Within SG4, Sn2GeC [C2/m] (remark: doubtful: it includes the strain energy of another functional's geometry) is found to have an energy of mixing ΔE_mix (reference states: SnGe and SnC, both in space group C2/m) of 155.5 meV/atom.